Calculated properties

Compound & System & Method & Remark & Result \\
\hline
(10-10) face of GaN with no preadsorbed species & etch step Br2(g) → Br (on 1 Ga) + Br (on 1 N) (Br2 breaking its Br-Br bond), cell area 0.99 nm² & rev-vdW-DF2//r2SCAN+rVV10 & not checked against measurements & pre-reaction adsorption energy (negative = favorable) -1.30 eV; ΔE_rxn from isolated reactants to product -1.88 eV \\
atomic H adsorbed on fluorinated MgO(111), with 13.1 bridging F per nm² & coverage 1.09 per nm² & r2SCAN+rVV10 & - & min. nonbonded d(H···Mg), H in adsorbate, Mg in surface 3.28 Å \\
fluorinated monoclinic HfO2(-111) surface (18.3 F/nm²) & surface F atom (bonded to Hf, and to Al of the adsorbate; 0.1 Å above the adsorbate-free surface's top heavy atom; one of 2 alike) beside reacted AlMe3 (split into CH3Al (on F) and C2H6 (with no bond to the surface)), at a coverage of 0.76/nm² & PBEsol ΔSCF on r2SCAN+rVV10 geometries & its lab check passed, but had no case like this; the surface is metastable, as it has a lower form; other products may be lower & F 1s XPS binding energy referred to the vacuum level of the surface before adsorption and calibrated to a single measured peak 693.73 eV \\
otherwise H-saturated Si(110) surface & band of the Si-H stretch of SiH bonded to three Si (one mode per cell) at the reacting site after the step SiH2CH3* → SiH* + CH4(g) (at two bonded surface atoms (Si-SiH2CH3 and Si-H)), 1.3 nm² surface cell & GGA-PBEsol & not checked against measurements; the product may have lower forms & infrared intensity I_⊥ (per cell, field perpendicular to the surface plane) 4.1 km/mol \\